Simulation summary

Compound	Space group	System	Theory	Result
rhombohedral ScB	R-3m	spin-orbit: if heavy	anisotropic Eliashberg theory in r2SCAN	superconducting temperature by anisotropic Eliashberg theory in r2SCAN, with any correction for spin-orbit coupling 0.1 K
rhombohedral ScAlF6	R-3	-	DFT-r2SCAN	electronic permittivity by r2SCAN 2.06
tetragonal Zr2SnGeTe2	P4/nmm	spin-orbit: if heavy	the bands' velocities (r2SCAN, with PBEsol's spin-orbit correction)	plasma energy in r2SCAN, with any correction for spin-orbit coupling 2.09 eV
Sb2Te3	Pnma	temperature: 600, bands: hse06, doping: 19	Boltzmann transport in two models of scattering (r2SCAN's bands fitted to HSE06's, with spin-orbit coupling)	two-signed Seebeck coefficient at 600 K 155 μV/K
tetragonal FeIr8	I4/mmm	-	phonons alone in PBEsol, with the spins held in order, at 300 K	phonon-limited mean free path of electrons at 300 K 5.7 nm; phonon-limited resistivity at 300 K 13.66 μΩ cm
orthorhombic Au2TlSb	Pmc2_1	-	DFT-r2SCAN	shear modulus 10 GPa; Young's modulus 26 GPa
rhombohedral Li4MgTe3	R-3m	-	r2SCAN+rVV10	density 3.88 g/cm³; energy above competing phases 27 meV/atom; cohesive energy 3.09 eV/atom
triclinic LaMg5Sb9Se9S11	P1	-	DFT-r2SCAN	net moment 0.00 μB/atom